Computed values

| Compound | Case | Functional | Transition level above the valence band top at a hydrostatic volume change of -1.5% (+1/0) [eV] | Transition level above the valence band top at a hydrostatic volume change of +1.5% (+1/0) [eV] | Transition level above the valence band top at -2% biaxial strain in the (001) plane in the most favourable orientation (+1/0) [eV] | Transition level above the valence band top at +2% biaxial strain in the (001) plane in the most favourable orientation (+1/0) [eV] | Transition level above the valence band top at -1% strain under uniaxial stress along [110] in the most favourable orientation (+1/0) [eV] | Transition level above the valence band top at +1% strain under uniaxial stress along [110] in the most favourable orientation (+1/0) [eV] |
|---|---|---|---|---|---|---|---|---|
| elemental silicon | Nb on a lattice site (Nb_Si), minimum-energy configuration at every charge state | HSE06 | 0.503 | 0.318 | 0.391 | 0.050 | 0.407 | 0.377 |